clean α-Al₂O₃(0001), F atom (bonded to C, and to Al of the surface) of intact adsorbed octafluorocyclobutane, surface coverage 0.73 nm⁻² by r2SCAN on r2SCAN+rVV10 geometries -> Bader charge of F (ground state) -0.69 e
bare, unpassivated (110) NiAl, F atom (bonded to 2 Al of the surface) of reacted SF4 (split into S (on Al and Ni), 2 × F (on Al and Ni) and 2 × F (on Al)), surface coverage 1.08 nm⁻² by r2SCAN on r2SCAN+rVV10 geometries (remark: other products may be lower) -> Bader charge of F (ground state) -0.91 e, Bader charge of F (with the core hole, counting its charge) -0.14 e, adsorbate's gain of Bader electrons with the core hole (which overstates the charge transfer) 0.29
added fluorine atom in amorphous Ti₃₅Al₁₅N₅₀, in one cell, at the most stable site, with nearby atoms Al 1.81, Ti 2.05, N 2.52 Å away by r2SCAN meta-GGA (remark: a most stable site has a host atom moved to another place, and a lower one may have been missed; a learned potential made the glass) -> Bader charge of F -0.90 e, rough partial volume of F 9.6 Å³, change in the cell's magnetic moment on adding F 0.06 μB, largest displacement of a host atom (one of N) 2.30 Å
(111) face of TiN with a full O adlayer, one-third H-capped, occupying the positions of the missing next N layer, F atom (bonded to Mo; F-Mo 1.85 Å; one of 2 alike) of intact adsorbed MoF6, surface coverage 1.08 nm⁻² by r2SCAN on r2SCAN+rVV10 geometries (remark: an idealized termination; may be in another magnetic state; a bond of the surface opens) -> Bader charge of F (ground state) -0.58 e, range of the initial-state F 1s shifts over the like atoms (highest less lowest) 0.11 eV
WN (Pm-3m), F trapped at a vacancy of W, F next to 3 W, host N displaced off the lattice sites by r2SCAN meta-GGA -> Bader charge of F -0.76 e, Bader volume of F 10.7 Å³
clean Cu(111) surface, F atom (bonded to Al, and to Cu of the surface; one of 2 alike) of intact adsorbed AlF3, surface coverage 1.14 nm⁻² by r2SCAN on r2SCAN+rVV10 geometries -> Bader charge of F (ground state) -0.85 e, Bader charge of F (with the core hole, counting its charge) -0.07 e, adsorbate's gain of Bader electrons with the core hole (which overstates the charge transfer) 0.45
bare (100)-oriented silicon surface with asymmetric dimers in a primitive (2×2) pattern, F atom (bonded to S; one of 4 alike) of intact adsorbed SF4, surface coverage 0.85 nm⁻² by r2SCAN on r2SCAN+rVV10 geometries (remark: at best metastable, as a reacted form is lower) -> Bader charge of F (ground state) -0.67 e, Bader charge of F (with the core hole, counting its charge) 0.01 e, adsorbate's gain of Bader electrons with the core hole (which overstates the charge transfer) 0.37, range of the initial-state F 1s shifts over the like atoms (highest less lowest) 0.10 eV
am-InGaZnO₄ with a surface OH concentration of 6.9 per nm², F atom (bonded to Zn and Ga of the surface) of reacted NF3 (split into FNO (with O from the slab, with no bond to the surface), F (on Ga and Zn) and F (on Ga)), surface coverage 0.86 nm⁻² by r2SCAN on r2SCAN+rVV10 geometries (remark: one small patch, and a learned potential made the glass; the surface is metastable, as it has a lower form; other products may be lower) -> Bader charge of F (ground state) -0.76 e, Bader charge of F (with the core hole, counting its charge) -0.02 e, adsorbate's gain of Bader electrons with the core hole (which overstates the charge transfer) 0.27
OsAl (Pm3̄m), Fᵢ, most favorable position, F surrounded by 2 Al and 2 Os atoms by r2SCAN meta-GGA -> Bader charge of F -0.94 e, Bader volume of F 8.4 Å³
hydroxyl-covered monoclinic ZrO₂(1̄11) with a bridging OH density of 4.5 × 10¹⁴ cm⁻², F atom (bonded to Zr of the surface; accepting an H bond from O) of reacted HF (split into F (on Zr) and H (on O)), surface coverage 0.75 nm⁻² by r2SCAN on r2SCAN+rVV10 geometries (remark: other products may be lower) -> Bader charge of F (ground state) -0.77 e, Bader charge of F (with the core hole, counting its charge) -0.01 e, adsorbate's gain of Bader electrons with the core hole (which overstates the charge transfer) 0.24
hydroxylated monoclinic HfO2(-111), with 2.3 terminal OH and 2.3 bridging OH per nm², F atom (bonded to Cl) of intact adsorbed ClF3, coverage 0.76 per nm² by r2SCAN on r2SCAN+rVV10 geometries (remark: partly dissociated, with a bond stretched by over 18%; at best metastable, as a reacted form is lower) -> Bader charge of F (ground state) -0.47 e
fluorinated hexagonal La2O3(0001), with 15.0 F per nm², surface F atom (bonded to 4 La; 2.3 Å below the surface's top heavy atom; one of 4 alike) by r2SCAN on r2SCAN+rVV10 geometries (remark: one of several forms of this termination; the surface is metastable, as it has a lower form) -> Bader charge of F (ground state) -0.82 e, range of the initial-state F 1s shifts over the like atoms (highest less lowest) 0.19 eV